{"compound": "CsRbC2N2", "space_group": "Pm", "system": "1 + 1 superlattice", "method": "HSE06", "average distance between Cs and its 8 nearest neighbours [Å]": 3.389, "average distance between Rb and its 8 nearest neighbours [Å]": 3.332}